w-Al0.75Sc0.25N with 6.25% Si and 2.08% compensating vacancies on the cation sublattice, (0001) thin film under -2% biaxial strain, one quasirandom Al32Sc12Si3N48 supercell, monodomain state; DFT (r2SCAN) (remark: not checked against measurements); elastic constant C11 345 GPa; elastic constant C12 162 GPa; elastic constant C13 120 GPa; elastic constant C33 292 GPa; elastic constant C44 88 GPa
wurtzite GaN with Zn on 2.08% of the cation sites and O on 2.08% of the anion sites, stress-free, Ga47ZnN47O SQS supercell, one configuration, monodomain; DFT (LDA) (remark: not checked against measurements); elastic constant C11 361 GPa; elastic constant C12 138 GPa; elastic constant C13 101 GPa; elastic constant C33 404 GPa; elastic constant C44 94 GPa